We ran GGA-PBEsol on polar o-Hf0.5Zr0.5O2 with 3.12% of the cations replaced by Mg and 1.56% of the O sites left vacant as compensation (zero stress, single Zr16Hf15MgO63 SQS, single domain, axis 1 ∥ long axis, axis 3 ∥ P (fluorite reference)) (remark: not checked against measurements) and found that its C11 is 359 GPa, its C22 is 374 GPa, its C33 is 374 GPa, its C23 is 126 GPa, its C13 is 112 GPa and its C12 is 142 GPa.
When polar o-Hf0.5Zr0.5O2 with 3.12% of the cations replaced by Mg and 1.56% of the O sites left vacant as compensation ((001)-oriented film, ε = -1% (biaxial), one Zr16Hf15MgO63 special quasirandom structure, monodomain, x1 along the long cell axis, x3 along P referenced to fluorite) is calculated with GGA-PBEsol (remark: not checked against measurements), the C11 is 395 GPa, the C22 is 382 GPa, the C33 is 391 GPa, the C23 is 137 GPa, the C13 is 127 GPa and the C12 is 168 GPa.